First-principles data

According to r2SCAN, rhombohedral Sr3Sb2O8 (R-3m) (remark: without LO-TO splitting) has a highest zone-center phonon of 815 cm⁻¹.

At the HSE12s+SOC level, hexagonal Ti2N (dititanium nitride) (P63/mmc) (remark: without LO-TO splitting) shows a highest zone-center phonon of 497 cm⁻¹.

According to PBEsol, BeZn3STe3 (R3m) (remark: without LO-TO splitting) has a highest zone-center phonon of 443 cm⁻¹.

At the PBEsol level, full-Heusler TiCo2Si (remark: without LO-TO splitting) shows a highest zone-center phonon of 327 cm⁻¹.